Computed values

Within N12, AgMg5Zn2 (I4/mcm, no. 140) is found to have an average DOS within approximately ±0.4 eV of the Fermi level of 0.302 states/eV per atom. A neutral Pt vacancy defect (VPt) (site 2 of 2) in Al2CuMnPt2Ti2 (P-4m2, no. 115) (supercell size: 32 atoms) was studied in r2SCAN, where its average DOS within approximately ±0.4 eV of the Fermi level equals 0.380 states/eV per atom. Ag substituting for Pd in MgPd2Au5 (Pbam) (1 in 8) was studied in r2SCAN, where its average DOS within approximately ±0.4 eV of the Fermi level equals 0.254 states/eV per atom. W at the Mn position (WMn) in L21 Co2MnSi (1/8 substitution) was studied in PBEsol, where its average DOS within approximately ±0.4 eV of the Fermi level equals 0.533 states/eV per atom, its spin polarization around the Fermi energy equals 9.96 %, its total spin magnetic moment of the cell equals 38.97 μB and its largest on-site spin moment equals 3.030 μB. Within HSEsol, B2Co5Ni (Pmn2_1, no. 31) is found to have an average DOS within approximately ±0.4 eV of the Fermi level of 0.236 states/eV per atom, a spin polarization around the Fermi energy of -18.24 % and a largest on-site spin moment of 1.876 μB. Ge at the Si position (GeSi) (site 2 of 3) in Ca2PdPt3Si4 (C222, no. 21) (1/12 substitution) was studied in r2SCAN+SOC, where its average DOS within approximately ±0.4 eV of the Fermi level equals 0.421 states/eV per atom. Within HSE06, neutral Fe on the Ni site (FeNi) in FeNi2Pt (I4/mmm, no. 139) (supercell size: 32 atoms) is found to have an average DOS within approximately ±0.4 eV of the Fermi level of 0.288 states/eV per atom, a spin polarization around the Fermi energy of -31.86 %, a total spin magnetic moment of the cell of 46.03 μB and a largest on-site spin moment of 3.531 μB. Within HSE06, a neutral Ru vacancy defect (VRu) (5-fold site) in Ru12Si7Zr2 (P-6, no. 174) (supercell size: 42 atoms) is found to have an average DOS within approximately ±0.4 eV of the Fermi level of 0.532 states/eV per atom. A neutral Ta vacancy defect (VTa) in NTaTi3 (Pm-3m, no. 221) (supercell size: 40 atoms) was studied in optB86b-vdW, where its average DOS within approximately ±0.4 eV of the Fermi level equals 0.775 states/eV per atom. Si at the Ge position (SiGe) in Cu2Ge2Mg2Y (R-3m, no. 166) (1/14 substitution) was studied in r2SCAN+rVV10+SOC, where its average DOS within approximately ±0.4 eV of the Fermi level equals 0.189 states/eV per atom. Within r2SCAN+rVV10, neutral N in an interstitial position (N_i) in CrCuNi14 (P4/mmm, no. 123) (supercell size: 32 atoms) is found to have an average DOS within approximately ±0.4 eV of the Fermi level of 1.114 states/eV per atom, a spin polarization around the Fermi energy of -48.44 %, a total spin magnetic moment of the cell of 21.7 μB and a largest on-site spin moment of 2.554 μB. S substituting for N in Nb8N (P42/mnm) (1 in 4) was studied in LDA (VWN), where its average DOS within approximately ±0.4 eV of the Fermi level equals 0.874 states/eV per atom.